SnMnNP (#156)
functional: MACE-MPA-0 (machine-learned potential)
shear modulus (Hill average): 17.70 GPa
Young's modulus (Hill average): 48.06 GPa
elastic constant C11: 72.13 GPa
elastic constant C12: 37.23 GPa
elastic constant C13: 47.31 GPa
elastic constant C33: 119.0 GPa

GaAl2As3 (Imm2)
functional: DFT (PBEsol)
remark: without LO-TO splitting
top optical phonon: 356 cm-1

NbWS2Se2 (P-6m2), +1% biaxial strain in the (0001) plane
functional: GFN1-xTB (tight binding)
density of states within about 0.2 eV of the Fermi level: 0.807 states/eV per atom
energy relative to the unstrained cell: 1.327 meV/atom
mean in-plane stress, positive in tension: 1.316 GPa

In6As5N (#157)
functional: r2SCAN+rVV10
calculated band gap: 0.00 eV